DFT results

Task: estimate the DFT-PBE result for a (001) slab of Ti2Pd3 [Cmcm] (4.6-Å-thick slab).
Answer: E_vac − EF 4.04 eV

Task: estimate the PET-OMat-S (machine-learned potential) result for a (010) slab of HfSnO4 [Cmmm] (10.2-Å-thick slab).
Answer: surface formation energy 1.24 J m⁻²

Q: What does DFT-PBE give for Ir5Co3Al8 [Amm2] (remark: doubtful: it includes the strain energy of another functional's geometry)?
A: The formation energy per atom is -0.77 eV atom⁻¹.

Task: estimate the DFT-r2SCAN result for ScPdZn [Cmcm].
Answer: formation energy per atom -0.75 eV atom⁻¹

Task: estimate the DFT-PBE result for a neutral Nb vacancy (V(Nb)) in NbC [P6_3/mmc] (36 atoms per supercell).
Answer: average outward breathing displacement of the defect's nearest neighbours 0.043 angstrom and max. displacement of host atoms 0.070 angstrom

Task: estimate the HSEsol result for Rb2GeS3 [C2/m].
Answer: calculated largest spacing between adjacent energy levels near the Fermi level 3.284 eV and calculated energy gap between occupied and unoccupied states 3.284 eV

Q: What does DFT-PBEsol give for a (100) slab of PtPd [C2/m] (4.6-Å-thick slab) (remark: doubtful: it includes the strain energy of another functional's geometry)?
A: The surface formation energy is 1.87 J m⁻².

Q: What does DFT-r2SCAN give for the neutral Sn self-interstitial (Sn(i)) in SnPtS3Se [Ima2] (supercell size: 24 atoms, reference: pure elements) (remark: doubtful)?
A: The ΔEf is 0.59 eV.

Q: What does vdW-DF-cx give for the neutral Sr self-interstitial (Sr(i)) in SrPd2AsP [I4mm] (25 atoms per supercell)?
A: The mean density of states in a window of roughly ±0.4 eV centred on EF is 0.334 states/eV per atom.

Q: What does DFT-PBEsol give for ordered In0.8Ga0.2P [Imm2]?
A: The polycrystalline P-wave velocity is 4.997 km/s, the isotropic aggregate VS is 2.745 km/s and the Debye temperature from elastic constants is 315.0 K.

Task: estimate the vdW-DF-C09 result for the (001) surface of AgCu [C2/m] (8.6 Å film).
Answer: E_vac − EF 4.49 eV

Q: What does PBE+D3(BJ) give for a sheet of tetradymite-type Bi2Te2Se [R-3m] (1 monolayer)?
A: The ionization potential is 5.37 eV.